Simulation summary

Crystal, Symmetry, Functional, Result
Al4Tc, Cm, DFT (r2SCAN), interband ε_2 at 0.5 eV 29; interband ε_2 at 0.75 eV 22; interband ε_2 at 1 eV 18; interband ε_2 at 1.25 eV 17; interband ε_2 at 1.5 eV 17; interband ε_2 at 2 eV 19
Cr2InSe4, Fd-3m, DFT (r2SCAN), 5s-projected electron count per In site in the occupied bands 1.1; occupied In 5s band center relative to the Fermi level -6.84 eV; 5p-projected electron count per In site in the occupied bands 1.5; 3d-projected electron count per Cr site in the occupied bands 4.7; occupied Cr 3d band center relative to the Fermi level -2.90 eV; 4p-projected electron count per Se site in the occupied bands 4.6
CuIrBa2N, P4/mmm, r2SCAN+rVV10, magnitude of C_Q(Cu) 4.52 MHz; highest-frequency Cu NQR line 2.26 MHz; electric field gradient V_zz at N -4.16 ×10²¹ V/m²; electric field gradient asymmetry η at the nitrogen nucleus 0.00; magnitude of C_Q(N) 2.06 MHz; highest-frequency N NQR line 1.54 MHz
PuInPbCl6, P-31c, r2SCAN+rVV10, electron density-of-states effective mass 17 m_0; N_c at 300 K 1.7e+21 cm⁻³; gap to the next-higher conduction band in the same spin channel 0.00 eV; absolute energy difference between the majority- and minority-spin conduction band edges 1.61 eV; m_h* (DOS) 23 m_0; effective valence band density of states (300 K) 2.7e+21 cm⁻³
Y3SbP, Pnma, r2SCAN+rVV10, average Bader volume of Y 18.7 Å3; average Bader volume of Sb 42.3 Å3; average Bader volume of P 30.7 Å3
Cu2Pt8Ti, C2/m, DFT (r2SCAN), electric field gradient V_zz at Ti 0.91 ×10²¹ V/m²; electric field gradient asymmetry η at the titanium nucleus 0.82; magnitude of C_Q(Ti) 5.46 MHz; highest-frequency Ti NQR line 1.09 MHz; electric field gradient V_zz at Cu -0.82 ×10²¹ V/m²; electric field gradient asymmetry η at the copper nucleus 0.94
CuCaP2O7, P-1, DFT (r2SCAN), first-neighbor distance r(P–O) 1.50 Å; first-neighbor distance r(Cu–O) 1.95 Å; first-neighbor distance r(Ca–O) 2.25 Å
Ga5FeHf, P4/mmm, DFT (r2SCAN), enthalpy of formation -0.27 eV/atom